Within GGA-PBEsol, Ag2SiSeTe2 (space group Cmc21) (remark: doubtful: the gap is so narrow that the bands may be inverted) is found to have a conduction-band effective mass of 0.07 m0.
Within r2SCAN+D3(BJ), AlInGa3P5 (space group Cm) (remark: doubtful) is found to have a conduction-band effective mass of 0.38 m0.
Ga<sub>3</sub>SeS<sub>2</sub> (space group No. 8) was studied in r2SCAN+D3(BJ), where its conduction-band effective mass equals 0.21 m0.
Within HSE, Cd3HgSe4 (space group Cm) is found to have a conduction-band effective mass of 0.07 m0.
In3SbS6 (space group P21/m) was studied in LDA, where its conduction-band effective mass equals 0.42 m0.
Within r2SCAN+D3(BJ), Ga4SeS3 (space group Cm) (remark: doubtful) is found to have a conduction-band effective mass of 0.43 m0.
Within r2SCAN+D3(BJ)-ATM, an isolated sheet of Pd<sub>2</sub>GeO<sub>6</sub> (space group No. 12) (thickness of 3 layers) is found to have a conduction-band effective mass of 1.04 m0.
An isolated sheet of Re<sub>2</sub>SSe<sub>2</sub>Te (space group No. 2) (thickness of 2 layers) was studied in HISS, where its conduction-band effective mass equals 1.82 m0.
Na<sub>2</sub>LiNb<sub>3</sub>Rh<sub>3</sub>In<sub>3</sub> (space group No. 44) was studied in TM (remark: doubtful), where its conduction-band effective mass equals 0.23 m0.
Within r2SCAN+D3(BJ)-ATM, BiNO<sub>4</sub> (space group No. 39) is found to have a conduction-band effective mass of 0.88 m0.
An isolated sheet of TiGeTe<sub>6</sub> (space group No. 12) (1-layer-thick film) was studied in rev-vdW-DF2, where its conduction-band effective mass equals 0.14 m0.
Within GGA-PBEsol, CaPb<sub>2</sub>Te<sub>3</sub> (space group No. 71) is found to have a conduction-band effective mass of 0.16 m0.
CaTiPbO<sub>5</sub> (space group No. 2) was studied in LDA+U, where its conduction-band effective mass equals 0.42 m0.
Ba2ZrMnO6 (space group Fm-3m) was studied in LDA+U (remark: not the ground state; doubtful), where its conduction-band effective mass equals 0.47 m0.
Within r2SCAN+rVV10, Ca2HgI4 (space group R-3m) is found to have a conduction-band effective mass of 0.82 m0.
Within GGA-PBEsol, SnPb5O8 (space group P2/m) is found to have a conduction-band effective mass of 0.49 m0.
Ba2ThAg2Se5 (space group C2/m) was studied in r²SCAN, where its conduction-band effective mass equals 0.54 m0.
Within r²SCAN, Ba<sub>2</sub>HgAs<sub>2</sub> (space group No. 36) is found to have a conduction-band effective mass of 0.13 m0.
Within LDA, InAl2P3 (space group Cc) is found to have a conduction-band effective mass of 0.33 m0.
Li<sub>2</sub>SrAsH (space group No. 63) was studied in LDA, where its conduction-band effective mass equals 0.71 m0.
Within HISS+SOC, SrSnTeO<sub>6</sub> (space group No. 149) is found to have a conduction-band effective mass of 0.44 m0.
Within GGA-PBEsol, Ca<sub>2</sub>MgWN<sub>4</sub> (space group No. 31) is found to have a conduction-band effective mass of 1.29 m0.
Within r2SCAN+D3(BJ), SiSTe (space group P21/c) is found to have a conduction-band effective mass of 0.82 m0.
Cd<sub>4</sub>SSe<sub>2</sub>Te (space group No. 121) was studied in r²SCAN, where its conduction-band effective mass equals 0.10 m0.